Calculated properties

Formula & Space group & Case & Functional & Remark & Result & expt. \\
\hline
orthorhombic InZn2Pt & Cmcm & - & r²SCAN & - & volume 17.7 Å³ per atom & - \\
MoOs5Si4 & P4mm & - & r²SCAN & - & energy of formation -0.24 eV per atom & - \\
cubic GaFeRu2 & Fm-3m & - & r²SCAN & - & lead of parallel spins over the best other order -44 meV per magnetic atom & - \\
monoclinic PdBr4 & P2/c & - & HSE06 & - & computed least direct gap 1.12 eV & - \\
Ga(IO3)3 & P63 & - & DD-r²SCANH with spin-orbit coupling & - & excess of the least direct gap over the band gap by DD-r2SCANH 0.05 eV & - \\
KVSe2 & R-3m & - & r²SCAN & - & density 4.30 g/cm³; energy above competing phases 32 meV/atom; cohesive energy 3.81 eV/atom & - \\
triclinic Be2Mg3Si5N10 & P1 & - & r²SCAN & - & net moment 0.00 μB per atom & - \\
trigonal PbAu2SrBa2 & P-3m1 & - & PBE & - & density 7.86 g/cm³; energy above competing phases 58 meV/atom; cohesive energy 3.05 eV/atom; states at Fermi level 0.35 per eV per atom & - \\
orthorhombic WTa3Te2 & Pmma & - & r²SCAN+rVV10 & - & volume 21.1 Å³ per atom & - \\
Cs3Fe3Ru2O12 & P1 & - & r²SCAN+U & - & energy of formation -1.45 eV per atom & - \\
tetragonal Be2GeO4 & I-42d & - & r²SCAN & - & volume 8.7 Å³ per atom & - \\
orthorhombic RuBeLiO4 & Pnma & - & r²SCAN & - & density 4.76 g/cm³; cohesive energy 5.14 eV/atom & - \\
TlTaO3 & Fd-3m & temperature: 1200 & PET-MAD corrected by r²SCAN, by heating in classical dynamics & - & temperature of its mean structure's first change of symmetry in dynamics under a potential corrected by DFT 112 K & - \\
monoclinic V3MgCu4KO13 & P21/m & - & r²SCAN & - & largest atomic moment 0.66 μB; magnetisation 0.00 T; lead of parallel spins over the best other order -17 meV per magnetic atom & - \\
hexagonal Fe2LiRbO4 & P-62c & - & r²SCAN & - & net moment 0.00 μB per atom & - \\
orthorhombic Cr2TbB6 & Immm & - & PBE & - & volume 9.2 Å³ per atom & - \\
K2BeF4 & Fd-3m & - & r²SCAN+rVV10 & - & net moment 0.00 μB per atom & - \\
Ba2CuFeS4 & P-1 & - & r²SCAN & - & density 4.30 g/cm³; energy above competing phases 72 meV/atom; cohesive energy 4.47 eV/atom; states at Fermi level 0.32 per eV per atom & - \\
rhombohedral HgCs6P2Te & R-3m & - & PBE & - & volume 50.6 Å³ per atom & - \\
perovskite TiNa2TeO6 & - & - & r²SCAN & - & density 4.84 g/cm³; energy above competing phases 18 meV/atom; cohesive energy 4.73 eV/atom & - \\
rhombohedral CaPtB2O6 & R-3 & - & r²SCAN+rVV10 & - & energy of formation -2.27 eV per atom & - \\
LaCuSe2 & P21/c & - & r²SCAN & - & energy to give off solid Se 0.62 eV per Se atom; mass that the first step gives off as Se 11.0 % & - \\
CoV3O6 & P1 & - & r²SCAN+U & - & bulk modulus 194 GPa & - \\
half-Heusler LiMgSb & F-43m & - & HSEsol & - & energy of formation -0.68 eV per atom & - \\
orthorhombic AuNaS & Cmme & - & r²SCAN+rVV10 & - & energy of formation -0.73 eV per atom & - \\
tetragonal WFeRa2O6 & I4/mmm & - & r²SCAN & - & largest atomic moment 3.39 μB; magnetisation 0.00 T & - \\
trigonal Pr3S3I2Cl & P-3 & - & PBE & 4f levels left out & computed least direct gap 2.77 eV & - \\
orthorhombic VZnLiO4 & Cmcm & - & HSE06 & - & computed least direct gap 4.57 eV & - \\
h-MgO & P63/mmc & - & r²SCAN+rVV10 & - & energy of formation -2.98 eV per atom & MgO (NaCl type, Fm-3m): formation enthalpy -601.7 kJ/mol (298 K) \\
monoclinic Cu3NaS2 & P21/m & - & r²SCAN & - & volume 23.4 Å³ per atom & - \\
monoclinic AlCa2SbO6 & P21/c & - & r²SCAN & - & bulk modulus 183 GPa & - \\
Ni2SnS4 & Cmmm & - & LAK & - & computed excess of the least direct gap over the band gap in LAK 0.58 eV & - \\